monoclinic SiSSe [P2<sub>1</sub>/c], +1% uniaxial strain along [001] by DFT (LDA) => hole eff. mass (directional harmonic avg.) 1.321 m_0, strain energy 0.263 meV/atom, longitudinal stress in uniaxial tension (+) or compression (−) 0.545 GPa
orthorhombic NbV<sub>2</sub>Ge<sub>6</sub> (niobium vanadium germanide) [C222] by PET-OMat-S (machine-learned potential) => formation energy from the elements -0.21 eV atom⁻¹
orthorhombic CuC<sub>2</sub>N<sub>3</sub> [Pnma], at 12 GPa by MACE-MPA-0 (machine-learned potential) => average volume per atom 9.5 Å^3/atom
Ga2As2Se3Te3 [P2/m], -1% uniaxial strain along [010] by DFT-r2SCAN => average volume per atom 26.0 Å^3/atom
orthorhombic intermetallic PdCoPt<sub>4</sub> [Pmmm] by SevenNet-l3i5 (machine-learned potential) => K<sub>0</sub> 241 GPa
trigonal V<sub>2</sub>W<sub>4</sub>C<sub>3</sub>N<sub>3</sub> [P3m1] by PBEsol+DMFT => highest long-lived on-site d-electron moment in the paramagnetic (PM) phase 0.142 μ_B, largest instantaneous d-shell moment m<sub>inst</sub> 1.757 μ_B, ratio of the quasiparticle effective mass to the band mass 1.100
cubic Rb<sub>2</sub>ZrBr<sub>6</sub> (rubidium zirconium bromide) [Fm-3m] by HLE17 => calculated E<sub>gap</sub> 2.93 eV
orthorhombic intermetallic Nb<sub>5</sub>Ir<sub>7</sub> [Pmm2], at 8 GPa by mTASK (remark: doubtful: the average over energy may be far from the value at the Fermi level itself, and can even change the other way) => density of electronic states g(E) within roughly 0.4 eV on either side of the Fermi level 0.710 states/eV per atom